With r2SCAN with HSE06 band edges, we obtain for titanium replacing niobium in corundum-type Mg4Nb2O9 (remark: further charges may be stable) a N_unpaired (q = +2) of 1, a N_unpaired (q = 0) of 1 and a N_unpaired (q = -1) of 0.00.
Calculations on tellurium replacing arsenic in Ca5Ga2As6 in Pbam, No. 55 (site 4h at 0.16 0.1 0.5) with HSE06 hybrid DFT (remark: further charges may be stable) yield a (+/−) CTL above the VBM of 0.62 eV and a (+/−) CTL below the CBM of 0.08 eV.
With HSE06 hybrid DFT, we obtain for interstitial S in YPS4 in I41/acd a (2+/0) CTL above the VBM of 0.89 eV, a (2+/0) CTL below the CBM of 2.32 eV, a (0/2−) CTL above the VBM of 2.54 eV and a (0/2−) CTL below the CBM of 0.67 eV.
Calculations on nitrogen replacing oxygen adjacent to a hydrogen interstitial in monoclinic ZrO2 with HSE06 hybrid DFT (remark: N_O–H_i(+6) may not be converged) yield a net magnetic moment of the defect with charge +6 of 0 Bohr magnetons.
Calculations on S vacancy in CuPt2S4 in P2/m (site 2n at 0.24 0.5 0.78) with DD-RSH-CAM yield a (0/−) CTL above the VBM of 0.74 eV and a (0/−) CTL below the CBM of 0.12 eV.
Calculations on Li on Sr's site in Ruddlesden-Popper Sr2HfO4 in I4/mmm (in the growth that favours it most) with r2SCAN with HSE06 band edges (remark: The perfect crystal gains by a distortion that a defect or a carrier set off in another calculation, so it is probably unstable at 0 K, and these numbers are for the undistorted form) yield a formation energy (charge +1, Fermi level at VBM) of 1.24 eV, a formation energy (charge 0, Fermi level at VBM) of 1.78 eV and a formation energy (charge -1, Fermi level at VBM) of 2.92 eV.
With PBE0, we obtain for zinc replacing aluminum adjacent to a copper interstitial in alpha-Al2O3 in R-3c, No. 167 (remark: Zn_Al–Cu_i(+2) can rearrange into a lower defect; Zn_Al–Cu_i can rearrange into a lower defect) a (2+/+) CTL above the VBM of 1.56 eV.
With r2SCAN+U, we obtain for a substitutionally disordered alloy of Sr2V0.25Ti0.75O4 in I4/mmm, No. 139 a mean absolute spin magnetic moment within V atomic spheres of 0.76 Bohr magnetons.
With r2SCAN meta-GGA, we obtain for a single tellurium impurity atom in MnB in Cmcm, No. 63 (remark: it replaces Mn) a ΔH_soln (at solute saturation) of 7.16 eV and a volume difference relative to the pure host of 11.5 Å³ per solute atom.
With r2SCAN with HSE06 band edges, we obtain for a bismuth interstitial in α-Bi2Ti4O11 (in the growth that favours it most) (remark: further charges may be stable) a defect formation energy at mid-gap of 1.57 eV.
With r2SCAN+rVV10 with HSE06 band edges, we obtain for an antimony vacancy in Ga4SnSb2Se in I-42m, No. 121 (in the growth that favours it most) a formation energy (charge +1, Fermi level at VBM) of 2.27 eV, a formation energy (charge 0, Fermi level at VBM) of 2.23 eV, a formation energy (charge -1, Fermi level at VBM) of 2.25 eV, a formation energy (charge -2, Fermi level at VBM) of 2.86 eV and a formation energy (charge -3, Fermi level at VBM) of 3.52 eV.
Calculations on a neutral Ti vacancy in Heusler Co2TiAl in Fm-3m (Ti-rich) with r2SCAN meta-GGA (remark: ends as Co on Ti's site beside a vacancy of Co) yield a formation energy without structural relaxation of 4.38 eV and a total magnetic moment change ΔM of 1.1 Bohr magnetons.